DFT results

interstitial H near the interface of HfO2/SiO2 on Si(001), 1.3 Å into the amorphous SiO2 from interface 1, the upper (001) face of Si against SiO2, bonded to 1 Si at charge +1, bonded to 1 Si at charge -1, Fermi level at the VBM of Si, against H2 molecules by r2SCAN meta-GGA (remark: one site in one model; not checked against measurements) => defect formation energy E<sub>f</sub> for q = -1 1.01 eV